Calculated properties

r²SCAN gives hexagonal Ni$_{3}$Pt (space group No. 194) a magnitude of the Ni spin magnetic moment with spin-orbit coupling of 0.88 μB, a magnitude of the Pt spin magnetic moment with spin-orbit coupling of 0.38 μB and a net spin moment with SOC of 2.81 μB per formula unit.
r²SCAN gives SmTiGe (space group I4/mmm) a Ti-site V$_{zz}$ of 0.33 ×10²¹ V/m², an asymmetry parameter of the electric field gradient at Ti of 0.03, a Ti quadrupolar coupling magnitude of 1.95 MHz, a highest-frequency Ti NQR line of 0.418 MHz, a Ge-site V$_{zz}$ of 0.36 ×10²¹ V/m² and an asymmetry parameter of the electric field gradient at Ge of 0.00.
r²SCAN+rVV10 gives hexagonal Ba$_{2}$Mg$_{2}$As$_{2}$O (space group No. 194) a 5p orbital population per Ba atom (occupied states) of 5.9, an occupied Ba 5p band center relative to the valence band maximum of -12.55 eV, a 4s orbital population per As atom (occupied states) of 1.8, an occupied As 4s band center relative to the valence band maximum of -9.29 eV, a 4p orbital population per As atom (occupied states) of 4.9 and an occupied As 4p band center relative to the valence band maximum of -1.19 eV.
r²SCAN predicts that cubic YAuZnIn (space group No. 216) has a 5s orbital population per In atom (occupied states) of 1.3, a band center ε_5s − E$_{F}$ of occupied In states of -6.45 eV, a 5p orbital population per In atom (occupied states) of 2.8 and a band center ε_5p − E$_{F}$ of occupied In states of -3.31 eV.
r²SCAN gives monoclinic Ba$_{3}$Er$_{2}$Cu$_{2}$PtO$_{10}$ (space group No. 12) a 44 component of the elastic stiffness tensor in Voigt notation of 55.4 GPa, a 55 component of the elastic stiffness tensor in Voigt notation of 65.0 GPa, a 66 component of the elastic stiffness tensor in Voigt notation of 43.3 GPa, a 15 component of the elastic stiffness tensor in Voigt notation of -24.7 GPa, a 25 component of the elastic stiffness tensor in Voigt notation of 2.4 GPa and a 35 component of the elastic stiffness tensor in Voigt notation of -3.0 GPa.
r²SCAN predicts that orthorhombic Ba$_{2}$ZnMoN$_{4}$ (space group No. 59) has an average net Bader charge per Ba atom of 1.44 e, an average net Bader charge per Zn atom of 1.07 e, an average net Bader charge per Mo atom of 2.12 e and an average net Bader charge per N atom of -1.51 e.
r²SCAN predicts that monoclinic Au$_{5}$Ge$_{2}$Sb$_{2}$ (space group No. 12) has a plasma frequency of 4.78 eV, a Fermi-surface rms average of v$_{F}$ of 6.80 ×10⁵ m/s, a product of resistivity and mean free path of 15.6 ×10⁻¹⁶ Ω m², a smallest principal plasma frequency of 3.56 eV, a maximum plasma frequency of 5.30 eV and a resistivity scaling figure of merit ρλ for the best axis of 12.9 ×10⁻¹⁶ Ω m².
r²SCAN predicts that orthorhombic NbV$_{5}$Ga$_{2}$ (space group No. 55) has an avg. Bader vol. (Nb) of 16.5 Å³, an avg. Bader vol. (V) of 12.4 Å³ and an avg. Bader vol. (Ga) of 17.2 Å³.